Calculated properties

According to r²SCAN+rVV10, monoclinic Cu$_{2}$TlBr$_{3}$ in Cc, #9 has a G of 3 GPa and a Young's modulus (Y) of 10 GPa.

According to r²SCAN+rVV10, orthorhombic AuRb$_{2}$P in Cmcm, #63 has a volume per atom of 30.2 Å³/atom.

At the DFT-PBE level, TbMgZn in P-62m shows a volume per atom of 23.0 Å³/atom.

At the PBE linear response, Monte Carlo level, orthorhombic MnYCaGe$_{2}$ in Cmcm, #63 (transition: Néel) shows an antiferromagnetic ordering temperature T_N from linear-response exchange parameters of 216 K.

According to DFT-r2SCAN, hexagonal IrYB in P6$_{3}$/mmc, #194 has a total magnetic moment per atom of 0.00 μ_B/atom.

At the r²SCAN+U level, monoclinic MnGe$_{2}$F$_{6}$ in C2/c, #15 shows an E$_{f}$ of -2.46 eV per atom.

At the r²SCAN+rVV10 level, rhombohedral V$_{3}$MnO$_{6}$ in R3, #146 shows an E$_{f}$ of -2.57 eV per atom.

According to r²SCANh, monoclinic Ti$_{2}$Lu$_{5}$LiO$_{12}$ in P2$_{1}$/c, #14 has a volume per atom of 11.4 Å³/atom.

According to DFT-r2SCAN, RhPSe in Pca21 has a total magnetic moment per atom of 0.00 μ_B/atom.

At the DFT-r2SCAN level, tetragonal Mn$_{2}$Li$_{2}$OSe$_{2}$ in I4/mmm, #139 shows a ρ of 4.32 g cm⁻³, an E$_{hull}$ (compound itself excluded from the hull) of 36 meV/atom and a cohesive energy of 3.89 eV per atom.

At the r²SCAN+U level, Cs2CdNiF6 in Fm-3m shows a volume per atom of 16.1 Å³/atom.

At the DFT-r2SCAN level, hexagonal Pt$_{2}$FeY in P6$_{3}$/mmc, #194 shows a highest magnetic moment on any atom of 3.36 μB, a saturation magnetization of 0.55 T, a spin polarization ratio at the Fermi energy (absolute value) of 21 % and a FM stabilisation energy against the most favourable competing order of 21 meV per magnetic atom.